compound; system; method; remark; shortest In-In distance in the cluster [Å]; distance to the nearest surface Se atom [Å]; Q_Bader of the cluster [e]; μ_spin(cluster), Hirshfeld [μB]; adhesion energy of the cluster to the support, without cluster relaxation energy (positive = attractive) [eV]
In_5 cluster on 1L-MoSe₂; lowest heaped or upright form; r2SCAN+rVV10; the program warned about an electronic state; 2.85; 2.91; 0.67; 0.6; 1.86